Calculated properties

compound & symmetry & case & functional & remark & result \\
\hline
α-cristobalite SiO2(101) with 4.9 single silanols per nm² & - & band of the O-H stretch of weakly hydrogen-bonded OH bonded to Si (the lower in wavenumber of 2 such; 2 modes per cell) at the reacting site before the step O-H* + SiMe3(NC4H8) → O-SiMe2(NC4H8)* + CH4, 1.6 nm² cell & rev-vdW-DF2 & such values missed their lab check in r2SCAN+rVV10 & intensity-weighted centroid of the harmonic frequencies 3539 cm-1 \\
β-Si3N4(0001) (NH2: 6.0 nm⁻², NH: 6.0 nm⁻²) & - & band of the antisymmetric C-H stretch of CH2 bonded to two C (one mode per cell) at the reacting site after the step Ru(chd)(CO)3 → Ru(chd)(CO)2* + CO (chd = 1,3-cyclohexadiene), in-plane cell area of 1.5 nm² & GGA-PBEsol & such values missed their lab check in r2SCAN+rVV10; the product may have lower forms & harmonic frequency ω 2944 cm-1 \\
cubic Y2O3 & #206 & Al_Y–N_O complex, charge +2, C1 symmetry, local vibrational mode: the 5th highest of 5 & r²SCAN & its lab check passed, but had no case like this; may lie within the host's longitudinal optical band & harmonic frequency ω 642 cm-1; harmonic wavenumber after ¹⁴N → ¹⁵N isotopic substitution at the defect N atom 639 cm-1; harmonic frequency ω with an O atom 1.81 Å away from the defect's Al labeled as ¹⁸O instead of ¹⁶O 627 cm-1 \\
hydroxylated (0001) face of La2O3 in the hexagonal phase with an areal density of 10.0 OH per nm² & - & band of the O-H stretch of OH bonded to three La (3 modes per cell) at the reacting site before the step O-H* + HfCl4 → O-HfCl3* + HCl, in-plane cell area of 1.2 nm² & r2SCAN+rVV10 & such values missed their lab check in r2SCAN+rVV10; one of several forms of this termination & intensity-weighted centroid of the harmonic frequencies 3810 cm-1; Morse estimate of the anharmonic vibrational wave number 3622 cm-1; ω_harm (D in place of H) 2774 cm-1 \\
amorphous InGaZnO4 with 6.9 OH per nm² & - & band of the bend of OH bonded to two Zn (the highest in wavenumber of 3 such; one mode per cell) at the reacting site before the step O-MoO2Cl* + H2O → O-MoO2(OH)* + HCl (earlier: MoO2Cl2 binds at O-H and loses Cl as HCl), 1.2 nm² cell & rev-vdW-DF2 & such values missed their lab check in r2SCAN+rVV10; one small patch, and a learned potential made the glass & harmonic frequency ω 972 cm-1 \\
zinc-blende ZnSe & F-43m & Al on Zn's site next to interstitial H, charge 0, C3v symmetry, local vibrational mode: the 3rd highest of 3, 2-fold degenerate & PBEsol at r2SCAN's lattice & - & harmonic wavenumber for a supercell of 64 lattice sites with single-k-point sampling 340 cm-1 \\
bare Ru(0001) & - & band of the C-O stretch of O bonded to C and Ru (the lower in wavenumber of 2 such; one mode per cell) at the reacting site after the step W(CO)6 → W(CO)5* + CO*, 1.0 nm² cell & GGA-PBEsol & such values missed their lab check in r2SCAN+rVV10; the product may have lower forms & harmonic frequency ω 1474 cm-1 \\
wurtzite AlN & #186 & Sc_Al–N_i complex, charge 0, Cs symmetry, local vibrational mode: the only one, mainly a stretch of N-N & r²SCAN & - & harmonic frequency ω 1312 cm-1; harmonic wavenumber after ¹⁴N → ¹⁵N isotopic substitution at the defect N atom 1291 cm-1; harmonic wavenumber ν̃ with one nitrogen-14 atom 1.35 Å from the defect's nitrogen replaced by nitrogen-15 1290 cm-1 \\
a-HfO2 (6.7 OH/nm²) & - & band of the bend of OH bonded to two Hf (the 3rd highest in wavenumber of 6 such; one mode per cell) at the reacting site before the step O-H* + O-HfCl3* → (O)2HfCl2* + HCl (earlier: HfCl4 binds at O-H and loses Cl as HCl), in-plane cell area of 1.2 nm² & rev-vdW-DF2 & such values missed their lab check in r2SCAN+rVV10; one small patch, and a learned potential made the glass & harmonic frequency ω 863 cm-1 \\
otherwise H-terminated Si(111) & - & band of the antisymmetric deformation of SiH3 bonded to Si (2 modes per cell) at the reacting site after the step Si2H6(g) → Si2H5* + H* (at two neighbouring top atoms (bare Si and bare Si)), in-plane cell area of 1.2 nm² & GGA-PBEsol & the product may have lower forms & intensity-weighted centroid of the harmonic frequencies 890 cm-1 \\
Ir(111) (clean) & - & band of the umbrella of CH3 bonded to Ir (one mode per cell) at the reacting site before the step Me* → CH2* + H* (earlier: Me is adsorbed alone), in-plane cell area of 1.0 nm² & GGA-PBEsol & such values missed their lab check in r2SCAN+rVV10 & harmonic frequency ω 1147 cm-1 \\
bare bixbyite In2O3(111) & - & band of the symmetric Mo-O stretch of O bonded to In and Mo (one mode per cell) at the reacting site after the step MoO2Cl2 → MoO2Cl* + Cl*, 1.8 nm² cell & GGA-PBEsol & such values missed their lab check in r2SCAN+rVV10; other bonds also changed, which the equation doesn't show; the product may have lower forms & harmonic frequency ω 929 cm-1 \\
Si0.5Ge0.5(100) with OH bonded to each dimer's Si and H bonded to its Ge, alternating from side to side along the dimer row & - & band of the bend of OH bonded to Si (mixed with the Si-O stretch of OH bonded to Si; motion of the slab's own bonds; one mode per cell) at the reacting site after the step O-H* + Hf(NMe2)4 → O-Hf(NMe2)3* + HNMe2, in-plane cell area of 1.2 nm² & rev-vdW-DF2 & one random arrangement of the alloy; the product may have lower forms & harmonic frequency ω 859 cm-1 \\
wurtzite ZnO & P63mc & Ag on Zn's site next to S on O's site, charge 0, nearly C3v symmetry, local vibrational mode: the 2nd highest of 3, in a phonon gap & HSE06 at r2SCAN's lattice & its lab check passed, but had no case like this & harmonic frequency ω 346 cm-1 \\
Rh(111) (clean) & - & gain peak (mostly the antisymmetric C-H stretch of CH3 bonded to Si; the higher in wavenumber of 2 such) in the infrared difference spectrum (after less before, reacting groups only, field normal to the surface, 20 cm-1 line width) of the step SiMe3(NMe2) → SiMe3* + NMe2*, in-plane cell area of 1.0 nm² & r2SCAN+rVV10 & such values missed their lab check in r2SCAN+rVV10; the product may have lower forms & harmonic frequency ω 3061 cm-1 \\
hydroxylated MgO(111), with 13.1 bridging OH per nm² & - & band of the bend of OH bonded to three Mg (the highest in wavenumber of 4 such; one mode per cell) at the reacting site after the step O-H* + Hf(NMe2)4 → O-Hf(NMe2)3* + HNMe2, 0.9 nm² cell & rev-vdW-DF2 & such values missed their lab check in r2SCAN+rVV10; the product may have lower forms & harmonic frequency ω 887 cm-1 \\
cubic BAs & F-43m & interstitial H, charge 0, C3v symmetry, local vibrational mode: the highest of 4, mainly a stretch of B-H & HSE06 at r2SCAN's lattice & rough, as the stretch pulls hard on its neighbours & harmonic wavenumber for a supercell of 64 lattice sites with single-k-point sampling 2397 cm-1 \\
wurtzite GaN & #186 & B_Ga–Mn_Ga complex, charge +2, Cs symmetry, local vibrational mode: the 2nd highest of 8 found about its light atoms & PBEsol at r2SCAN's lattice & - & harmonic frequency ω 919 cm-1 \\
Ge-I & - & Si_Ge–F_i complex, at the measured lattice, charge +1, C1 symmetry, local vibrational mode: the 3rd highest of 4, an asymmetric Ge-Si-Ge stretch & RPBE & - & harmonic wavenumber for a supercell of 64 lattice sites with single-k-point sampling 405 cm-1 \\
GaAs(110) passivated with one OH group on every outermost Ga and one H atom on every outermost As & - & band of the antisymmetric deformation of CH3 bonded to Si (6 modes per cell) at the reacting site after the step O-H* + SiMe3(NMe2) → O-SiMe3* + HNMe2, in-plane cell area of 1.4 nm² & r2SCAN+rVV10 & the product may have lower forms & intensity-weighted centroid of the harmonic frequencies 1452 cm-1; ω_harm (D in place of H) 1047 cm-1 \\
zinc-blende InP & - & Cd_In–N_P complex, charge -1, C3v symmetry, local vibrational mode: the 2nd highest of 2 & r²SCAN & - & harmonic frequency ω 393 cm-1; harmonic wavenumber for a supercell of 64 lattice sites with single-k-point sampling 394 cm-1; harmonic wavenumber after ¹⁴N → ¹⁵N isotopic substitution at the defect N atom 381 cm-1 \\
Mo(110) (clean) & - & band of the antisymmetric deformation of CH3 bonded to Mo and Si (mixed with the umbrella of CH3 bonded to Mo and Si; the lower in wavenumber of 2 such; one mode per cell) at the reacting site after the step SiHMe3 → SiMe3* + H*, in-plane cell area of 1.1 nm² & GGA-PBEsol & such values missed their lab check in r2SCAN+rVV10; the product may have lower forms & harmonic frequency ω 1209 cm-1 \\
hydroxylated α-Al2O3(0001), with 15.3 bridging OH per nm² & - & band of the O-H stretch of hydrogen-bonded OH bonded to two Al (the lower in wavenumber of 2 such; one mode per cell) at the reacting site after the step O-H* + O-HfCl3* → (O)2HfCl2* + HCl (earlier: HfCl4 binds at O-H and loses Cl as HCl), 1.4 nm² cell & GGA-PBEsol & such values missed their lab check in r2SCAN+rVV10; the product may have lower forms & harmonic frequency ω 3396 cm-1 \\
2H-WSe2 & P63/mmc & P on Se's site, 2H polytype, at the measured lattice, charge 0, C3v symmetry, local vibrational mode: the highest of 2, 2-fold degenerate & r²SCAN & - & harmonic frequency ω 362 cm-1; harmonic frequency from the reduced set of displacements used to compare functionals 364 cm-1 \\
amorphous Si2N2O slab bearing 1.7 NH2, 3.4 OH and 3.4 NH per square nanometer of surface & - & band of the Si-N stretch of NH2 bonded to Si (2 modes per cell), in-plane cell area of 1.2 nm² & r2SCAN+rVV10 & such values missed their lab check in r2SCAN+rVV10; one small patch, and a learned potential made the glass & intensity-weighted centroid of the harmonic frequencies 884 cm-1 \\
argutite (GeO2) & - & Al_Ge–H_i complex, charge 0, C1 symmetry, local vibrational mode: the 3rd highest of 4, a bend or wag of H across its bond to O & HSE06 at r2SCAN's lattice & may lie within the host's longitudinal optical band & harmonic frequency ω 895 cm-1 \\
monoclinic ZrO2 & #14 & C_O–Ca_Zr complex, charge +4, at a 3-fold site of O, C1 symmetry, local vibrational mode: the highest of 4 & RPBE at r2SCAN's lattice & its lab check passed, but had no case like this & harmonic frequency ω 1505 cm-1 \\